HSE06@PBE gives the indium gallium aluminum sulfide In₂GaAlS₆ [R3, no. 146] a calculated energy gap of 1.90 eV.
DFT-PBE gives Hf2GeSiO8 [Pmmm] (on the lattice of Pb2GeSiO8) a calculated energy gap of 0.51 eV.
DFT (LDA) gives the tin silicide SnSi₃ [Fmm2, no. 42] (+2% uniaxial strain along [001]) a calculated energy gap of 0.00 eV.
PBE0 gives Ge₂SbScTe₅ [P3m1, no. 156] (+3.6% biaxial strain in the (0001) plane) a calculated energy gap of 1.12 eV.
DFT (LDA) predicts that orthorhombic LaYO3 [Pnma] (started as Pnma) has a calculated energy gap of 4.69 eV.
HSE06@PBE predicts that the tin bromide SnBr₄ [P2₁/c, no. 14] has a calculated energy gap of 3.69 eV.
hybrid DFT (HSE06) predicts that Mo4SSeTe6 [Pm] has a calculated energy gap of 0.86 eV.
HSE06+D3(BJ) predicts that O₄SiTi [F4̄3m, no. 216] has a calculated energy gap of 5.75 eV.
DFT-PBEsol predicts that RhAg4 [P-1] (on the lattice of CoAg4) has a calculated energy gap of 0.00 eV.
GW (G0W0 from PBE) gives Ga2AlAs3 [I-4m2] (+3% biaxial strain in the (001) plane, other dimensions held) a calculated energy gap of 0.80 eV.
hybrid DFT (HSE06) predicts that S₃SeSnTi [P3m1, no. 156] has a calculated energy gap of 0.80 eV.
DFT (LDA) gives ZrHfSi2 [Pmmn] a calculated energy gap of 0.00 eV.
mBJ predicts that PbCl2-type CdF₂ (on the lattice of CaF2) has a calculated energy gap of 6.07 eV. Measurements on unstrained CdF2 (Fm-3m) find a band gap of 8.0 eV (approximate value).
r²SCAN+rVV10 predicts that a sheet of Bi2Ga2As3Br3 (on the lattice of Bi2In2As3Br3) has a calculated energy gap of 0.85 eV.
DFT-PBEsol predicts that the aluminum scandium nitride AlSc₄N₅ [I4/m, no. 87] (+1.5% uniaxial strain along [001]) has a calculated energy gap of 0.19 eV.
HSE06@PBE predicts that SeTe₃W₂ [P3m1, no. 156] (-4.5% uniaxial strain along [1-100], other dimensions held) has a calculated energy gap of 1.07 eV.